Computed values

TiPbCSn (P3m1, #156) | MACE-MPA-0 (machine-learned potential) | lowest zone-center optical phonon frequency (negative if imaginary) -32.50 cm⁻¹
rhombohedral diantimony triselenide | SevenNet-0+D3(BJ) (machine-learned potential) | lowest zone-center optical phonon frequency (negative if imaginary) 38.84 cm⁻¹
Tl2ClI (Amm2, #38), -4.5% uniaxial strain along [100], other dimensions held | MACE-MPA-0 (machine-learned potential) | lowest zone-center optical phonon frequency (negative if imaginary) -25.43 cm⁻¹
GeSi3 (P3m1, #156) | GFN1-xTB (tight binding) | lowest zone-center optical phonon frequency (negative if imaginary) 77.08 cm⁻¹
Zr5CN4 (R-3m, #166) | PET-MAD-S 1.6 (machine-learned potential) | lowest zone-center optical phonon frequency (negative if imaginary) 101.5 cm⁻¹
aluminium thiophosphate (P-42c, #112), +2.4% biaxial strain in the (001) plane, other dimensions held | PBE+D3(BJ) | lowest zone-center optical phonon frequency (negative if imaginary) 61.51 cm⁻¹ | relative permittivity ε_r (electronic contribution, averaged over directions) 4.485 | orientationally averaged refractive index in the long-wavelength limit 2.118 | extraordinary minus ordinary refractive index -0.033
InSe, sheet | PET-MAD-S 1.6 (machine-learned potential) | lowest zone-center optical phonon frequency (negative if imaginary) 33.56 cm⁻¹
Cd2SeTe (P3m1, #156), +3% biaxial strain in the (0001) plane, other dimensions held | bond-order (force field) | lowest zone-center optical phonon frequency (negative if imaginary) 56.42 cm⁻¹
aluminium antimonide (F-43m, #216), +1.6% uniaxial strain along [110], other dimensions held | PET-MAD-S 1.6 (machine-learned potential) | lowest zone-center optical phonon frequency (negative if imaginary) 297.0 cm⁻¹
NbWRh3Co3 (P-4m2) | SevenNet-0 (machine-learned potential) | lowest zone-center optical phonon frequency (negative if imaginary) 66.00 cm⁻¹
CoNiSi4 (P4/mmm), -2% uniaxial strain along [001] | PET-OMat-S (machine-learned potential) | lowest zone-center optical phonon frequency (negative if imaginary) 160.1 cm⁻¹
RbLaSi2O6 (P4/mmm, #123) | MACE-MPA-0 (machine-learned potential) | lowest zone-center optical phonon frequency (negative if imaginary) 139.9 cm⁻¹